hydrogen-passivated silicon (110) surface outside the reaction site, reaction Br* + H* → HBr(g) (recombinative desorption) at two bonded surface atoms (Si-Br and Ge-H), cell cross-section 1.25 nm² parallel to the surface by transition-state theory on rev-vdW-DF2//r²SCAN+rVV10 (remark: r2SCAN+rVV10 missed its lab check on barriers; the products lie above the transition state) => log₁₀ of the first-order rate constant for barrier crossing at 400 °C, in s⁻¹ -2.0, log₁₀ of the first-order rate constant for barrier crossing at 600 °C, in s⁻¹ 1.6, log₁₀ of the first-order rate constant for barrier crossing at 800 °C, in s⁻¹ 3.9, log₁₀ of the first-order rate constant for barrier crossing at 1000 °C, in s⁻¹ 5.4
a-SiO2 surface, OH coverage 4.1 nm⁻², reaction O-SiH2I* + H2O → O-SiH2(OH)* + HI (co-reactant's ligand exchange; following O-H* + SiH2I2 → O-SiH2I* + HI; the grafted Si is bonded to one O of the surface), cell cross-section 1.45 nm² parallel to the surface by transition-state theory on ωB97M-V//r²SCAN+rVV10 (remark: r2SCAN+rVV10 missed its lab check on barriers; one patch of a glass that a learned potential made) => log₁₀ of the first-order rate constant for reaction from the adsorbed state, in s⁻¹, at 300 °C 5.0, log₁₀ of the first-order rate constant for reaction from the adsorbed state, in s⁻¹, at 400 °C 5.9
otherwise bare Si(001)-(2×1), reaction PHC(CH3)3* → PH* + H* + CH2C(CH3)2(g) (β-hydride elimination; the group's β H atom goes to a surface Si atom that is three or more bonds from its site) at the two atoms of one dimer (Si-PHC(CH3)3 and Si-H), cell cross-section 2.36 nm² parallel to the surface by transition-state theory on r²SCAN+rVV10 (remark: not checked against measurements; the surface rearranged as it relaxed) => log₁₀ of the first-order rate constant for barrier crossing at 400 °C, in s⁻¹ 1.0, log₁₀ of the first-order rate constant for barrier crossing at 600 °C, in s⁻¹ 3.8, log₁₀ of the first-order rate constant for barrier crossing at 800 °C, in s⁻¹ 5.6, log₁₀ of the first-order rate constant for barrier crossing at 1000 °C, in s⁻¹ 6.8